Calculated properties

| Compound | Symmetry | System | Functional | Result |
|---|---|---|---|---|
| monoclinic C7H4Cl2O | P2_1, #4 | +3% biaxial strain in the (001) plane, other dimensions held | HISS | calculated smallest direct gap 4.320 eV |
| trigonal Hf3S5Te | P3m1, #156 | - | r2SCAN+rVV10 | density of states within about 0.2 eV of the Fermi level 0.191 states/eV per atom |